Computed values

Task: estimate the DFT-r2SCAN result for Mn substituting for Al at the Σ5 (310)[001] symmetric tilt grain boundary in θ-CuAl2 (number of solute atoms per unit GB area = 1.1 nm⁻²) (remark: may include another fault beside the boundary).
Answer: shortest Mn-Al distance 2.65 Å, shortest Mn-Cu distance 2.92 Å, Bader charge of the Mn solute 0.22 e, expansion normal to the boundary, relative to the clean one -0.01 Å and magnetic moment of the Mn solute 3.79 μB

Task: estimate the DFT-r2SCAN result for Mn substituting for Ni at the Σ9 (221)[1-10] symmetric tilt grain boundary in CsCl-type NiAl (1.35 solute atoms per nm²) (remark: a lower structure may exist).
Answer: shortest Mn-Al distance 2.51 Å, shortest Mn-Ni distance 2.54 Å, Bader charge of the Mn solute -0.50 e, expansion normal to the boundary, relative to the clean one 0.04 Å and magnetic moment of the Mn solute 3.21 μB